Simulation summary

| formula | space group | theory | result |
|---|---|---|---|
| monoclinic intermetallic Ba2Pt2In3Sn | Cm, no. 8 | r²SCAN | elastic constant (C11) 63.8 GPa; elastic constant (C12) 37.5 GPa; elastic constant (C13) 33.0 GPa; elastic constant (C22) 104 GPa; elastic constant (C23) 52.9 GPa; elastic constant (C33) 89.5 GPa |
| triclinic C14H10N6 | P-1, no. 2 | r2SCAN+rVV10 | elastic constant (C45) 1.1 GPa; elastic constant (C46) -2.7 GPa; elastic constant (C56) 0.2 GPa |
| α-AlKH4 | - | r²SCAN | elastic constant (C11) 20.1 GPa; elastic constant (C12) 12.5 GPa; elastic constant (C13) 5.6 GPa; elastic constant (C22) 21.3 GPa; elastic constant (C23) 3.7 GPa; elastic constant (C33) 28.6 GPa |
| triclinic MnPdO6 (manganese palladium oxide) | P1, no. 1 | r2SCAN+rVV10 | elastic constant (C11) 49.0 GPa; elastic constant (C12) 23.6 GPa; elastic constant (C13) 31.3 GPa; elastic constant (C22) 139 GPa; elastic constant (C23) 64.6 GPa; elastic constant (C33) 146 GPa |
| orthorhombic NaCuHfSe3 (sodium copper hafnium selenide) | Pnma, no. 62 | r²SCAN | elastic constant (C11) 44.9 GPa; elastic constant (C12) 15.7 GPa; elastic constant (C13) 17.8 GPa; elastic constant (C22) 118 GPa; elastic constant (C23) 26.0 GPa; elastic constant (C33) 103 GPa |
| VO2 | P21/c | r2SCAN+U | elastic constant (C46) 1.1 GPa |
| triclinic (C4H6O2N2)(C2H2O4)·2H2O | P-1, no. 2 | r2SCAN+rVV10 | elastic constant (C11) 81.0 GPa; elastic constant (C12) 17.3 GPa; elastic constant (C13) 12.6 GPa; elastic constant (C22) 29.1 GPa; elastic constant (C23) 15.9 GPa; elastic constant (C33) 22.2 GPa |
| Cu3Ag | Pmma | r²SCAN | elastic constant (C44) 63.4 GPa; elastic constant (C55) 67.3 GPa; elastic constant (C66) 71.6 GPa |